Crystal & Space group & Case & Method & Cell volume per atom [Å³ per atom] \\
\hline
Ge4S2SeTe & #8 & at 0.5 GPa & PBEsol & 21.5 \\
CaGe4O9 & C2 & +0.5% biaxial strain in the (010) plane & PBEsol & 12.1 \\